Simulation summary

AgCd₂InS₄ (space group No. 121) by r²SCAN -> ΔH_f -0.7 eV/atom
CuPtF6 (space group R-3) by GGA-PBEsol -> ΔH_f -1.4 eV/atom
Ba₃Mg₃Sb₂AsH₃ (space group No. 146) by vdW-DF-C09 -> ΔH_f -0.9 eV/atom
YNbO4 (space group I41/amd) by WC (remark: doubtful: it includes the strain energy of another functional's geometry) -> ΔH_f -3.2 eV/atom
MoW2B6 (space group R-3m) by PET-MAD-S 1.6 (machine-learned potential) -> ΔH_f -0.1 eV/atom
TaTi2C3 (space group P-6m2) by r²SCAN -> ΔH_f -0.3 eV/atom
MgIr₂Ga (space group No. 225) by HSE -> ΔH_f -0.6 eV/atom
CdZr₃N (space group No. 47) by r²SCAN -> ΔH_f -0.9 eV/atom
ScTa₂Al₄ (space group No. 139) by HSE -> ΔH_f -0.4 eV/atom
LiRh2Al (space group Fm-3m) by LDA -> ΔH_f -0.7 eV/atom
ScLiS₂ (space group No. 166) by r²SCAN -> ΔH_f -1.9 eV/atom
CsRbLi₄As₂ (space group No. 25) by rVV10+SOC -> ΔH_f -0.6 eV/atom
IrTaO₄ (space group No. 109) by SevenNet-0 (machine-learned potential) -> ΔH_f -1.9 eV/atom
RhAsS (space group No. 198) by PET-OMAD-S+D3(BJ) (machine-learned potential) -> ΔH_f -0.8 eV/atom
BaMgPd₂ (space group No. 166) by HSE -> ΔH_f -0.7 eV/atom
Hg₂TiSe₂S₂ (space group No. 42) by rVV10 (remark: doubtful: it includes the strain energy of another functional's geometry) -> ΔH_f -0.5 eV/atom